Computed values

the Sigma 3 (557̄)/(1̄1̄3)[11̄0] asymmetrical tilt GB in MgO with the NaCl structure was studied in r2SCAN, where its shortest Mg-Mg distance equals 2.68 Å, its shortest Mg-O distance equals 1.87 Å and its shortest O-O distance equals 2.75 Å.
an atomic O adsorbate on a bare monoclinic WO₃(001) slab (adsorbate loading of 0.92 per nm²) was studied in rev-vdW-DF2//r²SCAN+rVV10 (remark: not checked against measurements), where its adsorption energy (negative if bound) equals -2.22 eV and its adsorption energy (against half a free O2 molecule) equals 0.87 eV.
Within rev-vdW-DF2, the reaction MoO(OH)Cl2* → MoOCl2* + OH* on Mo(111) (remark: this method missed its lab check) is found to have an activation barrier from the adsorbed reactant of 0.46 eV.
Ni 6-atom cluster on the bare (001) face of tetragonal W₂N (β-Mo₂N-type) (most stable flat-lying geometry) was studied in PBEsol (remark: the surface is metastable, as it has a lower form; the flat form isn't level), where its shortest Ni-Ni distance within the cluster equals 2.29 Å, its shortest distance to a surface N atom equals 1.86 Å, its net Bader charge on the cluster equals -1.60 e, its net Hirshfeld spin moment on the cluster equals 0.0 μB and its adhesion energy against the free cluster frozen in this shape (positive if bound) equals 20.52 eV.
Within harmonic transition-state theory on RPBE//rev-vdW-DF2, the surface reaction Al(CH₃)₂Cl(ads) + CuI(ads) → Al(CH₃)₂ClI(ads) + Cu(ads) on Al-terminated θ-CuAl₂(001) (remark: only an estimate, as no saddle converged) is found to have a log10 of the forward rate constant in s⁻¹ (200 °C, per site at unit coverages) of 2.6, a log10 of the forward rate constant in s⁻¹ (300 °C, per site at unit coverages) of 4.1 and a log10 of the forward rate constant in s⁻¹ (400 °C, per site at unit coverages) of 5.1.
Within r²SCAN+rVV10, a free-standing β-Ga₂O₃ (010) slab (C2/m phase) with 10 cation layers (Miller indices referred to a 12.2 × 3.0 × 5.8 Å cell, clean surface) (remark: not checked against measurements) is found to have a spacing between cation layers 1 and 2 (counted from the surface, mean of both faces) of 1.739 Å, a spacing between cation layers 2 and 3 (counted from the surface, mean of both faces) of 1.472 Å, a spacing between cation layers 3 and 4 (counted from the surface, mean of both faces) of 1.553 Å, a spacing between cation layers 4 and 5 (counted from the surface, mean of both faces) of 1.501 Å and a spacing between cation layers 5 and 6 (counted from the surface, mean of both faces) of 1.536 Å.
An O atom (bonded to 3 In at 2.07 to 2.26 Å) in amorphous InGaZnO₄ (non-defective cell, melt-quench realization 7) was studied in r²SCAN with semicore states (remark: such values missed their lab check; a learned potential made the glass), where its quadrupole coupling C_Q of ¹⁷O equals 5.36 MHz.
the aqueous-phase complexation reaction TaO(OH)₃(H₂O)₂ + C₂H₄O₃ ⇌ Ta(C₂H₂O₃)(OH)₃(H₂O) + 2 H₂O (ligand, in any protonation state: glycolate) was studied in r²SCAN-D4/SMD//B3LYP-D4 with no outer waters (remark: not checked against measurements, and ωB97M-V/SMD's mean absolute error on binding constants is 8.1 log units), where its log10 of the equilibrium constant at 25 °C equals 10.4.
Within rev-vdW-DF2, the surface reaction CH₃O_ads → HCHO_ads + H_ads on TiN(100), N/Ti termination is found to have a C-H distance in the transition state (breaking bond) of 1.61 Å, a magnitude of the transition state's imaginary frequency (rigid slab) of 400 cm-1, a net Bader charge on the adsorbate in the transition state of -0.59 e and a zero-point correction to the forward barrier of -0.12 eV.
orthorhombic Sc₃Cu₄Si₄ (No. 71) (structure optimized with r2SCAN, axes chosen so that c > b > a) was studied in PBEsol, where its mean Fermi velocity equals 5.43 ×10⁵ m/s.
Within DLPNO-CCSD(T)/CBS//B3LYP-D4 plus ωB97M-V/SMD solvation with no outer waters, the reaction [Ga(H₂O)₆]³⁺ + I⁻ ⇌ [GaI(H₂O)₅]²⁺ + H₂O in aqueous solution (remark: the same calculation in ωB97M-V/SMD missed its lab check; the method's mean absolute error on like measurements is 9.5 log units) is found to have a log10 of the binding constant at 25 °C of 6.2.
Within CCSD(T)//PBE0-D3(BJ), the gas-phase reaction AlMe3(SMe2) → AlMe3 + Me2S is found to have a bond dissociation enthalpy at 298 K of 71.6 kJ/mol.
Within r²SCAN on HSE06 geometries, the point defect Cᵢ in monoclinic zirconia (No. 14) (charge +3, spin 1/2, about C1 symmetry, nucleus: O with 1 C at 1.35 Å and 3 Zr at 2.25 to 2.43 Å, 1.35 Å from the atom with the most spin) (remark: this charge is never the stable one) is found to have a quadrupole coupling eQVzz/h of ¹⁷O of -7.74 MHz and a net spin on the atom (in its Voronoi cell) of 0.089 electrons.
The reaction Si-H + H2 → Si-H + H2 of one molecule with one Si-H bond in hydrogenated amorphous silicon nitride (a-SiN:H, 20 at.% H, Si₄₄N₆₂H₂₆ supercell) (single site chosen for low TS energy, bond length: 1.49 Å, attacked Si coordination: 1 H + 3 N, leaving H coordination: 1 Si) was studied in r²SCAN+rVV10 (remark: the glass is a bond-switching model; other bonds change too), where its zero-point correction to the transition-state energy (relative to the free gas and the empty glass) equals 0.11 eV.
HfCl4 adsorbed on OH-functionalized 4H-SiC(0001) with one group on each top-layer Si atom (slab cell with a surface area of 0.98 nm²) was studied in transition-state theory on r²SCAN+rVV10 (remark: not checked against measurements; on the hexagonally stacked one of this polytype's two terraces), where its Arrhenius activation energy of molecular desorption (250 °C) equals 1.08 eV, its log10 of the prefactor of molecular desorption in s⁻¹ (250 °C) equals 18.1, its log10 of the rate constant of molecular desorption in s⁻¹ (150 °C) equals 5.2, its log10 of the rate constant of molecular desorption in s⁻¹ (250 °C) equals 7.7, its log10 of the rate constant of molecular desorption in s⁻¹ (350 °C) equals 9.3 and its log10 of the rate constant of molecular desorption in s⁻¹ (450 °C) equals 10.5.
Lu-substituted Al₀.₆₇Sc₀.₃₃N in the layered hexagonal phase, kept flat, with Lu at 4.17% cation-site occupancy (fully relaxed Al₃₀Sc₁₆Lu₂N₄₈ supercell, one special quasi-random structure) was studied in LDA (remark: not checked against measurements), where its energy relative to the wurtzite phase equals 34.1 meV per formula unit.
amorphous indium gallium zinc oxide (In:Ga:Zn = 2:1:3 in atomic ratio) with interstitial hydrogen (structure 2, 162 atoms per cell) was studied in r²SCAN + transition-state theory (remark: a learned potential made the glass; the activation energy is too high, to judge by measurements), where its log10 of the defect's diffusivity in cm²/s (charge +1, at 100 °C) equals -17.2, its log10 of the defect's diffusivity in cm²/s (charge +1, at 200 °C) equals -13.7, its log10 of the defect's diffusivity in cm²/s (charge +1, at 300 °C) equals -11.5 and its log10 of the defect's diffusivity in cm²/s (charge +1, at 400 °C) equals -10.0.
tetragonal molybdenum disilicide (MoSi₂) (No. 139) (C11b-type, [001] tensile loading, transverse and shear stresses relaxed) was studied in r2SCAN (remark: not checked against measurements; approximate; only a few wavevectors were tested), where its true stress at the first instability (by a soft phonon) equals 31.8 GPa and its engineering tensile strain at the first instability equals 9.9 %.
Within r²SCAN+rVV10 + transition-state theory with a kT/h prefactor, a regular Si-Si bond near the interface of SiO2 on Si0.75Ge0.25(001) strained to Si (1.6 Å into the Si0.75Ge0.25 from interface 1, total charge 0, reaction: among the atoms of Si-Si + H2O, a step that breaks Si-Si and O-H and forms Si-O, Si-H and Si-O) (remark: one path at one site in one model; a more direct path may be much lower; not checked against measurements) is found to have a log10 of the zero-point-corrected forward rate per second (at 125 °C) of -14.8, a log10 of the zero-point-corrected forward rate per second (at 400 °C) of -3.2, a log10 of the zero-point-corrected reverse rate per second (at 125 °C) of -12.9 and a log10 of the zero-point-corrected reverse rate per second (at 400 °C) of -2.1.
*Rh(CH₂CHCHCH₂) + *O → *Rh(CH₂CHCHCH) + *OH on Rh(111) was studied in optB88-vdW//rev-vdW-DF2 (remark: this method puts whole depositions too far uphill), where its reaction energy (each species adsorbed separately) equals 0.15 eV.
Within transition-state theory on r²SCAN+rVV10, bis(cyclopentadienyl)ruthenium adsorbed on OH- and NH-terminated β-Si₃N₄(0001) (6.0 OH/nm², 6.0 NH/nm²) (slab cell with a surface area of 1.50 nm²) (remark: not checked against measurements; the slab has a lower form) is found to have a Arrhenius activation energy of molecular desorption (250 °C) of 0.56 eV, a log10 of the prefactor of molecular desorption in s⁻¹ (250 °C) of 16.7, a log10 of the rate constant of molecular desorption in s⁻¹ (150 °C) of 10.1, a log10 of the rate constant of molecular desorption in s⁻¹ (250 °C) of 11.3, a log10 of the rate constant of molecular desorption in s⁻¹ (350 °C) of 12.2 and a log10 of the rate constant of molecular desorption in s⁻¹ (450 °C) of 12.8.
scandium-doped Hf₀.₅Zr₀.₅O₂ in the polar Pca2_1 phase, Sc on 6.25% of cation sites with compensating V_O on 1.56% of O sites (Hf₁₅Zr₁₅Sc₂O₆₃ SQS (one configuration), (111) film, in-plane strain -1% biaxial, single domain, long axis labelled 1, polarization axis labelled 3 with its sense taken from the fluorite parent) was studied in r2SCAN (remark: not checked against measurements), where its elastic constant C44 equals 86 GPa, its elastic constant C55 equals 87 GPa and its elastic constant C66 equals 123 GPa.
Within HSE06, the F(O)–v(O) center in rutile tin dioxide (No. 136) (most favourable atomic arrangement for each defect charge) (remark: not checked against measurements) is found to have a change in formation energy at a hydrostatic volume change of -1.5% (charge +1, Fermi level at the valence band top) of 49 meV, a change in formation energy at a hydrostatic volume change of +1.5% (charge +1, Fermi level at the valence band top) of -69 meV, a change in formation energy at -2% biaxial strain in the (001) plane (charge +1, Fermi level at the valence band top) of 194 meV, a change in formation energy at +2% biaxial strain in the (001) plane (charge +1, Fermi level at the valence band top) of -339 meV, a change in formation energy at -1% strain under uniaxial stress along [100] in the most favourable orientation (charge +1, Fermi level at the valence band top) of 24 meV and a change in formation energy at +1% strain under uniaxial stress along [100] in the most favourable orientation (charge +1, Fermi level at the valence band top) of -35 meV.
the gas-phase dissociation PMe2(iPr) → PMe(iPr) + CH3 was studied in PBE0-D3(BJ)//ωB97X-D3(BJ) (remark: not checked against measurements), where its bond dissociation energy at 0 K equals 3.05 eV.